{"formula": "orthorhombic CoScSi3", "sg": "Cmmm", "xc": "DFT-r2SCAN", "resistivity times mean free path along worst axis [×10⁻¹⁶ Ω m²]": 41.3}
{"formula": "hexagonal Hf3GeN2", "sg": "P63/mmc", "xc": "DFT-r2SCAN", "field gradient Vzz (Ge) [×10²¹ V/m²]": -17.7, "field gradient's asymmetry (Ge)": 0.00, "quadrupole coupling size (Ge) [MHz]": 84.0, "highest NQR line (Ge) [MHz]": 14.0, "field gradient Vzz (N) [×10²¹ V/m²]": -0.21, "field gradient's asymmetry (N)": 0.00}
{"formula": "Tl5Ce2Br12", "sg": "C2/m", "xc": "r²SCAN+U", "mean Bader charge (Tl) [e]": 0.76, "mean Bader charge (Ce) [e]": 1.98, "mean Bader charge (Br) [e]": -0.65}
{"formula": "orthorhombic Ta2MnCaN4", "sg": "Cmcm", "xc": "DFT-r2SCAN", "field gradient Vzz (Ca) [×10²¹ V/m²]": 3.47, "field gradient's asymmetry (Ca)": 0.32, "quadrupole coupling size (Ca) [MHz]": 3.42, "highest NQR line (Ca) [MHz]": 0.725, "field gradient Vzz (Mn) [×10²¹ V/m²]": -2.25, "field gradient's asymmetry (Mn)": 0.77}
{"formula": "trigonal MnCd2Cs3Br9", "sg": "P-3m1", "xc": "r²SCAN+U+rVV10", "formation energy [eV per atom]": -1.53}
{"formula": "monoclinic AlCuI2Br2", "sg": "C2", "xc": "r²SCAN+rVV10", "band centre from the valence band top (filled shells, Br 4p) [eV]": -3.39}
{"formula": "SrRhIrSn2", "sg": "P4/nmm", "xc": "DFT-r2SCAN", "width of hyperbolic range [eV]": 0.00, "mean interband ε2 from 800 to 2500 nm": 43}
{"formula": "La2Pt4ZnAl3", "sg": "P-4m2", "xc": "DFT-r2SCAN", "states at the Fermi level per eV per atom of its element (La 5d)": 1.19, "states at the Fermi level per eV per atom of its element (La 4f)": 0.13, "states at the Fermi level per eV per atom of its element (Pt 5d)": 0.33, "states at the Fermi level per eV per atom of its element (Zn 3d)": 0.015, "states at the Fermi level per eV per atom of its element (Al 3p)": 0.74}
{"formula": "NbFeNiRu", "sg": "Pmmm", "xc": "DFT-r2SCAN", "plasma frequency [eV]": 4.91, "rms Fermi velocity [×10⁵ m/s]": 4.99, "resistivity times mean free path [×10⁻¹⁶ Ω m²]": 10.9, "lowest plasma frequency [eV]": 4.61, "highest plasma frequency [eV]": 5.11, "resistivity times mean free path along best axis [×10⁻¹⁶ Ω m²]": 9.99}
{"formula": "monoclinic NiBiCaO5", "sg": "P21/c", "xc": "r²SCAN+U", "mean Bader charge (Ca) [e]": 1.64, "mean Bader charge (Bi) [e]": 2.54, "mean Bader charge (Ni) [e]": 1.55, "mean Bader charge (O) [e]": -1.15}
{"formula": "orthorhombic AuPt2Mg3GdLa2", "sg": "Amm2", "xc": "DFT-r2SCAN", "mean Bader basin volume (La) [Å³]": 23.4, "mean Bader basin volume (Gd) [Å³]": 19.6, "mean Bader basin volume (Mg) [Å³]": 8.2, "mean Bader basin volume (Pt) [Å³]": 37.3, "mean Bader basin volume (Au) [Å³]": 44.2}
{"formula": "monoclinic Pt3HgNa4O8", "sg": "C2/m", "xc": "DFT-r2SCAN", "formation energy [eV per atom]": -1.07}